Calculated properties

With PBEsol, we obtain for rhombohedral ordered Sc₀.₅Ga₀.₅N in R3̄m (+0.75% strain applied along the [0001] axis) a hole effective mass m_h* harmonically averaged over directions of 0.622 m0.
Calculations on In2GaSe3 in C2/m with LDA yield a hole effective mass m_h* harmonically averaged over directions of 0.230 m0, a Hill shear modulus of 19.53 GPa and a VRH-averaged elastic modulus E of 48.99 GPa.
Calculations on monoclinic LaYLu₂O₆ in Pm (under uniaxial strain of +2% in the [100] direction, other dimensions fixed) with r2SCAN yield a hole effective mass m_h* harmonically averaged over directions of 1.171 m0, an elastic strain energy of 2.602 meV per atom and an applied uniaxial stress (σ > 0 for tension) of 3.471 GPa.
Calculations on rhombohedral Lu₄Ti₃O₁₂ in R3̄ (-3% (0001) biaxial strain, out-of-plane dimension fixed) with optB88-vdW (remark: doubtful) yield a hole effective mass m_h* harmonically averaged over directions of 1.693 m0.